{"compound": "tetragonal carborundum (SiC)", "space_group": "I4̄m2", "system": "C-site B, +1% (001) epitaxial strain, dopant fraction 1/27", "method": "DFT-PBEsol", "substitutional energy [eV]": 2.2}